Computed values

At the r²SCAN level, orthorhombic NiSi in Pnma, #62 (MnP structure with b < a < c, under uniaxial tensile stress in the [001] direction) shows a bond length d of the most stretched Ni–Ni pair at a tensile strain of 0% of 2.686 Å, a bond length d of the most stretched Ni–Ni pair at a tensile strain of 1% of 2.702 Å, a bond length d of the most stretched Ni–Ni pair at a tensile strain of 2.5% of 2.725 Å, a bond length d of the most stretched Ni–Ni pair at a tensile strain of 5% of 2.768 Å, a bond length d of the most stretched Ni–Ni pair at a tensile strain of 7.5% of 2.792 Å and a bond length d of the most stretched Ni–Ni pair at a tensile strain of 10% of 2.844 Å.
According to r²SCAN, cubic NiAl in Pm3̄m, #221 (pulled along [100] under a steady isostatic pressure of 4 GPa, otherwise free to deform, stress and strain zeroed after pressurization) has a bond length d of the most stretched Ni–Ni pair at a tensile strain of 12.5% of 3.195 Å, a bond length d of the most stretched Ni–Ni pair at a tensile strain of 15% of 3.266 Å, a bond length d of the most stretched Ni–Ni pair at a tensile strain of 17.5% of 3.337 Å, a bond length d of the most stretched Ni–Ni pair at a tensile strain of 20% of 3.408 Å, a bond length d of the most stretched Ni–Ni pair at a tensile strain of 22.5% of 3.479 Å and a bond length d of the most stretched Ni–Ni pair at a tensile strain of 25% of 3.550 Å.